Calculated properties

Formula & Case & Theory & Remark & Result \\
\hline
P63mc ZnO containing 1.2×10²¹ cm⁻³ of Ti_Zn substitutional defects (2.78% of Zn sites) & periodic dopants in charge state q = 0, undoped lattice parameters from r2SCAN, w/o SOC & HSE06 on r2SCAN geometries & not checked against measurements; one dopant per cell can't show mixed charge states & number of free electrons per dopant 2 \\
a-InGaZnO$_{4}$ model prepared by cooling at 270 K/ps & O atom (bonded to 1 In, 1 Ga and 2 Zn; 3.03 Å from the defect) at an O vacancy (charge +2; the missing O was bonded to 1 In and 3 Zn; nearest metals Zn at 1.9 Å, Zn at 2.1 Å, In at 2.6 Å, Zn at 2.9 Å and Ga at 3.3 Å) & HSE06 on r2SCAN geometries & such values missed their lab check; a learned potential made the glass; includes a lasting rearrangement of the glass & quadrupole coupling C_Q of ¹⁷O -2.83 MHz \\